Calculated properties

Si–H oxidation in Si(SiH3)(OH)2–H (Si model cluster) by ClO⁻(aq), 3 further explicit waters, etchant at 1 mol/L, multistep oxidation | ωB97M-V/SMD//B3LYP-D4 (remark: this method missed its lab check; the change with temperature is unreliable; only the oxidant's O transfer was searched, and its Cl transfer may be much faster) | Δ‡G at 80 °C (greatest increase from the reactants or any preceding local minimum): 78.5 kJ/mol | log10 of the pseudo-first-order Eyring rate constant per bond in s⁻¹ at 80 °C and 1 mol/L etchant: 1.2
Pt(MeCp)Me3 adsorbed on bare GaN(10-10), coverage 1.01 per nm², intact | HSE06-D3//r²SCAN+rVV10 (remark: not checked against measurements; partly dissociated, with a bond stretched by over 18%; at best metastable, as a reacted form is lower in r2SCAN+rVV10) | ΔE_ads (negative means binding): -1.92 eV
diamond(111) fully terminated by H, one H per top-layer C atom, ordered monolayer of the alkyne C12H5F17 (C-H* + R-C≡CH → C-CH=CHR*, R = 1H,1H,2H,2H-perfluorodecyl), 3.65 molecules per nm², 2 per cell | rev-vdW-DF2 (remark: this kind of calculation missed its lab check) | molecular layer thickness, taken as the vertical distance from the uncoated surface's top atom to the layer's top atom, H not counted: 14.9 Å
third transition state in the aqueous cleavage of the Si-Si bond of Si(OH)3-Si(GeH3)3 (a cluster model of SiGe) by F⁻, 3 further explicit waters, etchant at 1 mol/L, associative path; at this point: H transfer | B3LYP-D4/C-PCM | length of the Si–Si bond to the leaving group: 3.967 Å | abs(ν_imag): 1349 cm^-1
gaseous InMe2(iPr), name: isopropyldimethylindium | G0W0@ωB97X-D3(BJ)//ωB97X-D3(BJ) (remark: not checked against measurements) | vertical ionization energy from occupied level 2 (counted from the HOMO, degenerate levels as one): 9.2 eV | vertical ionization energy from occupied level 3 (counted from the HOMO, degenerate levels as one): 11.9 eV | vertical ionization energy from occupied level 4 (counted from the HOMO, degenerate levels as one): 11.9 eV | vertical ionization energy from occupied level 5 (counted from the HOMO, degenerate levels as one): 12.4 eV | vertical ionization energy from occupied level 6 (counted from the HOMO, degenerate levels as one): 13.5 eV | vertical ionization energy from occupied level 7 (counted from the HOMO, degenerate levels as one): 13.9 eV
a regular As-As bond near the interface of Al2O3 on As-terminated In0.5Ga0.5As(001), 1.2 Å into the In0.5Ga0.5As from interface 1, the upper As-terminated (001) face of In0.5Ga0.5As against Al2O3, total charge 0, reaction: among the atoms of As-As + NH3, a step that breaks As-Al, O-Al and N-H and forms As-H | RPBE (remark: one path at one site in one model; a more direct path may be much lower; not checked against measurements) | relative energy of the transition state (zero: separated neutral site and NH3 gas molecule): 1.84 eV
a-In-Ga-O (cation ratio In:Ga = 3:1), In atom (bonded to 6 O; 3.93 Å from the defect) at interstitial H (charge -1; as H on metal; nearest metals Ga at 1.6 Å, In at 2.3 Å, In at 3.0 Å, Ga at 3.4 Å and In at 3.5 Å) | LAK on r²SCAN geometries (remark: such values missed their lab check, which had only other elements; a learned potential made the glass; usually not the lowest form at this charge; includes a lasting rearrangement of the glass) | QCC C_Q for In-115: 200 MHz
otherwise H-covered Si(110), band of the Si-H stretch of SiH bonded to three Si (2 modes per cell) beside the reacting site before the step PH3(g) → PH2* + H* (at two bonded surface atoms (bare Ge and bare Ge)), 1.3 nm² cell | rev-vdW-DF2 (remark: not checked against measurements) | per-cell infrared absorption intensity for light polarized normal to the surface: 25 km/mol
gas-phase dissociative ionization e⁻ + Ir(NMe2)3 → Ir(NMe2)2 + NMe2⁺ (rearranged) + 2 e⁻ | r²SCAN-D4//ωB97X-D3(BJ) (remark: not checked against measurements) | Eth (thermochemical, 0 K): 8.89 eV
α-cristobalite SiO2(101) slab bearing 4.9 single silanols (≡Si-OH) per square nanometer of surface, band of the O-C stretch of CH3 bonded to O (the 2nd highest in wavenumber of 3 such; one mode per cell) at the reacting site before the step O-Hf(OMe)3* + H2O → O-Hf(OH)(OMe)2* + MeOH (earlier: Hf(OMe)4 monomer binds at O-H and loses OMe as MeOH), 1.6 nm² cell | r²SCAN+rVV10 (remark: not checked against measurements) | per-cell infrared absorption intensity for light polarized normal to the surface: 45 km/mol
hydroxylated wurtzite ZnO(10-10), with 3.0 terminal OH, 3.0 bridging OH and 3.0 H2O per nm², etch step *Zn + *OH + HF(g) + H2O(g) → *Zn-F + H2O(g) + H2O(g) (HF turning OH into H2O, with H2O as the proton's relay), 1.34 nm² cell | r²SCAN+rVV10 | slab HOMO energy vs. vacuum after reaction, with any gas-phase product removed: -6.14 eV | lowest unoccupied eigenvalue of the reacted slab, referenced to the vacuum level, with no gas-phase products present: -4.36 eV | shift in the out-of-plane dipole per cell relative to the pre-step surface (positive toward vacuum, after reaction and loss of any volatile product): -0.21 e Å
oxygen vacancy near the interface of (0001)-oriented GaN with HfO2, 0.8 Å into the amorphous HfO2 from interface 1, the Ga face, (0001), of GaN against HfO2, total charge +1, reaction: H in the O vacancy → the vacancy + H on a nearby anion | HISS + transition-state theory with a kT/h prefactor (remark: one path at one site in one model; the products have a lower arrangement; not checked against measurements) | log10 of the ZPE-corrected reverse rate constant in s⁻¹ at 125 °C: 4.3 | log10 of the ZPE-corrected reverse rate constant in s⁻¹ at 400 °C: 8.1
a-In-Ga-O (cation ratio In:Ga = 1:5), O atom (bonded to 3 Ga; 3.80 Å from the defect) at an O vacancy (charge 0; the missing O was bonded to 1 In and 2 Ga; nearest metals Ga at 1.6 Å, Ga at 2.1 Å, In at 2.2 Å, Ga at 3.0 Å and Ga at 3.3 Å) | DFT-r2SCAN (remark: such values missed their lab check; a learned potential made the glass) | ¹⁷O quadrupolar coupling constant C_Q: 4.82 MHz | electric field gradient asymmetry parameter: 0.56
gas-phase ligand exchange Hf(N(CH3)2)3Cp + AlH3 → HfH(N(CH3)2)3 + AlH2Cp | PW6B95-D3(BJ)//ωB97X-D3(BJ) (remark: not checked against measurements) | reaction enthalpy ΔHr (298 K): 83.0 kJ/mol
B2Hf [P6/mmm, #191], point defect F_i, most stable site, F next to 3 Hf and 8 B, F taken from HF with release of H2 | r²SCAN+rVV10 on rescaled r²SCAN geometries (remark: not checked against measurements) | solution energy without ZPE correction: 5.82 eV | energy of dissolution (r2SCAN ZPVE included): 5.81 eV
tetragonal GeO2, V_Ge–Sb_Ge complex, charge -2, spin 1/2, about C1 symmetry, nucleus: Sb with 6 O at 1.86 to 2.04 Å, part of the defect, 4.44 Å from the atom with the most spin | DFT-HSE06 | atomic spin population (Voronoi partitioning): 0.000 electrons
AlAs [F-43m, #216], interstitial zinc at the 30° Shockley partial with an aluminum core, Burgers vector 1/6⟨112⟩, line along ⟨110⟩, glide plane (111), core structure: glide set, with its core atoms paired along the line, one defect per 16.1 Å of line | DFT-r2SCAN | distance between zinc and its closest atom in the bulk, charge +2: 2.49 Å | Lowdin charge of Zn, bulk defect in charge state +2: 1.39 e
a-Ga-Zn-O (cation ratio Ga:Zn = 1:2), Zn atom (with a share of the trapped electrons; neighbours O at 1.96, 2.03 and 2.06 Å; nearest metal Zn at 2.40 Å; 1.92 Å from the defect) at an O vacancy holding one H (charge -1; as H on metal; the missing O was bonded to 1 Ga and 3 Zn; nearest metals Zn at 1.8 Å, Zn at 1.9 Å, Zn at 1.9 Å, Ga at 2.3 Å and Zn at 3.2 Å) | DFT-r2SCAN (remark: a learned potential made the glass; metals trap two of the electrons, and in HSE06 such forms are almost never as stable as charge +1) | gain ΔNs in sphere-integrated s-state occupation, referenced to the same atom in the defect-free system: 0.09
H-terminated Si(001)-(2×1) under −1.5% in-plane strain, neutral Bi atom on Si's site, 2.29 nm² cell | rev-vdW-DF2//r²SCAN+rVV10 (remark: r2SCAN+rVV10 missed its lab check) | E_seg, 9th → 2nd layer (negative if favorable): -0.23 eV | E_seg, 9th → 3rd layer, between dimer rows (negative if favorable): -0.13 eV | ΔE(9→3) under a dimer row, negative when favorable: 0.06 eV | E_seg(9→4), inter-row site, negative = favourable: -0.15 eV | segregation energy from the ninth to the fourth atomic layer (under a dimer row), negative if favourable: 0.18 eV | segregation energy from layer 9 to layer 6, negative if favorable: 0.00 eV
amorphous indium gallium zinc oxide with an atomic ratio of In:Ga:Zn = 3:1:1, O atom (bonded to 2 In and 2 Zn; 2.90 Å from the defect) at an O vacancy (charge 0; the missing O was bonded to 2 In and 2 Zn; nearest metals Zn at 1.5 Å, In at 1.9 Å, In at 2.3 Å, Zn at 2.3 Å and Zn at 3.5 Å) | DFT-r2SCAN (remark: not checked against measurements; a learned potential made the glass; it may ionize in a larger cell; with the core hole its sign may differ) | O 1s binding energy shift without final-state effects, relative to the O average in the defect-free film: 0.37 eV | initial-state contribution to the O 1s binding energy shift, referenced to the same atom with no defect present: 0.13 eV
amorphous H12Si108 (a-Si:H, 10 at.% H), reaction Si-Si + HBr → Si-Br + H-Si of one molecule with one Si-Si bond, mean over 3 typical bonds | PBE0-D3(BJ) on r²SCAN+rVV10 geometries (remark: the same calculation in r2SCAN+rVV10 missed its lab check on reaction energies; a learned potential made the glass; some cells of the glass have a lower form; many such bonds gave no path; at some sites the attacked bond doesn't fully break) | E(product) − E(empty glass) − E(free molecule): 1.28 eV
third intermediate in the aqueous cleavage of the Si-Sb bond of SiF3-SbH2 (a cluster model of antimony-doped silicon) by OH⁻, 3 further explicit waters, etchant at 1 mol/L, associative path; at this point: with the bond broken and a new group on the center | ωB97M-V/SMD//B3LYP-D4 | intrinsic atomic orbital (IAO) charge on the Si center: 2.06 e | IAO partial charge of the leaving antimony atom: -0.56 e | Wiberg index of the Si–O bond just formed: 1.01
the gas-phase ligand exchange BBr3 + SiH2I2 → BBr2I + SiH2BrI | ωB97M-V//ωB97X-D3(BJ) (remark: not checked against measurements) | enthalpy of the singlet transition state relative to the separated reactants at 298 K: 111.3 kJ/mol
WO3(001) (monoclinic phase, bare surface), etch step F2(g) → F (on 1 O) + F (on 1 W) (F2 breaking its F-F bond), 1.08 nm² cell | transition-state theory on ωB97M-V//r²SCAN+rVV10 (remark: not checked against measurements; a lower path may exist) | log10 of the rate in s⁻¹ at which a free site reacts over the barrier with the gas at 1 Torr, 25 °C: -8.9 | log10 of the rate in s⁻¹ at which a free site reacts over the barrier with the gas at 1 Torr, 250 °C: -4.3 | log10 of the rate in s⁻¹ at which a free site reacts over the barrier with the gas at 1 Torr, 600 °C: -1.7 | log10 k_ads→TS (s⁻¹) at 25 °C, adsorbed state as reactant: -2.0 | log10 k_ads→TS (s⁻¹) at 250 °C, adsorbed state as reactant: 3.7
amorphous Si44O66 cell representing SiOₓ at x = 1.5, reaction Si-Si + HCl → Si-Cl + H-Si of one molecule with one Si-Si bond, at one 2.3 Å bond picked for a low transition state, with the attacked Si bonded to 2 O and 2 Si, and the leaving Si to 3 O and 1 Si at angles of 107°, 108° and 116° to the bond | r²SCAN on r²SCAN+rVV10 geometries (remark: the same calculation in r2SCAN+rVV10 missed its lab check on reaction energies; the glass is a bond-switching model) | E(product) − E(empty glass) − E(free molecule): 0.02 eV
CH3OH* → CH2OH* + H* on Mo(110) precovered with 4.5 N(CH3)2/nm², 1.12 nm² cell | rev-vdW-DF2 (remark: not checked against measurements; the layer rearranges into a higher form than its reference, and a lower one may exist) | energy change of the surface reaction, each species adsorbed on its own: -0.44 eV
CdTe [F-43m, #216], in biaxial tension in (100), equal strains in the plane, free along its normal | DFT-r2SCAN (remark: past the first instability in r2SCAN) | E_strain at 20% biaxial strain: 240.5 meV per atom | E_strain at 22% biaxial strain: 289.5 meV per atom | E_strain at 24% biaxial strain: 342.6 meV per atom | E_strain at 25% biaxial strain: 369.9 meV per atom | E_strain at 26% biaxial strain: 397.0 meV per atom
isolated V atom on free-standing monolayer 1H-MoS2 with one Nb-for-Mo substitution | rev-vdW-DF2 on r²SCAN+rVV10 geometries (remark: the same calculation in r2SCAN+rVV10 missed its lab check) | E_ads at the most favorable site, referenced to the isolated atom, positive for binding: 3.83 eV | energy at the penetration transition state, referenced to the free atom: -0.75 eV | ΔE at the most stable site, relative to an adatom on the defect-free sheet: -1.17 eV | energy change from an adatom on the pristine sheet to the transition state for crossing the sheet: 1.91 eV
H_i defect in amorphous Sn-Zn oxide, cation ratio Sn:Zn = 1:1, 155-atom sample no. 6 | HISS (remark: a learned potential made the glass; not checked against measurements) | (+1/-1) CTL below the CBM (minimum-energy site for each charge, hydridic H only at -1): -0.68 eV | E_CBM − ε(+1/-1), each charge state in its own ground-state site: -0.64 eV
Ge(100)-(2×1), with one H on each dimer atom, etch step (*Ge)2(*GeH)Ge• + COF2(g) → (*Ge)2(*GeH)GeF + COF(g) (the dangling bond taking F from COF2), 1.28 nm² cell | rev-vdW-DF2//r²SCAN+rVV10 (remark: not checked against measurements) | energy of adsorption before reaction (negative = favourable): -0.19 eV | E(separated products) − E(separated reactants): 0.51 eV | reaction energy ΔEr (free reactants to adsorbed products, desorption excluded): 0.23 eV | desorption energy of the gas-phase product: 0.28 eV
Ni [Fm-3m, #225], point defect B_i, ferromagnetic, most stable site, B next to 6 Ni, B taken from α-rhombohedral B | PBEsol on rescaled RPBE geometries (remark: the same calculation in RPBE missed its lab check on heats of solution) | solution energy without ZPE correction: 0.17 eV
bare Cu(111), reaction Cl* + SiH3* → SiH3Cl (ligand's removal by a reducing agent's fragment; following SiH3Cl → SiH3* + Cl*; the grafted Si is bonded to three Cu of the surface), 0.88 nm² cell | RPBE//r²SCAN+rVV10 (remark: not checked against measurements; a lower path may exist) | activation barrier: 0.91 eV | energy barrier of the reverse surface reaction, from adsorbed products: 0.45 eV